Simulation summary

DFT (r2SCAN) predicts that tetragonal AlNi4Ti3 (P4/mmm) has an electronic DOS at the Fermi energy of 1.01 per eV per atom.